Computed values

## Cl on Mo sites at the (211) twin boundary in C11b MoSi2, most compressed Mo substitutional site, solute coverage 1/0.85 nm⁻²
r²SCAN results
remark: not checked against measurements
energy of the segregated solute minus that of the solute on a substitutional site in bulk MoSi2: -1.42 eV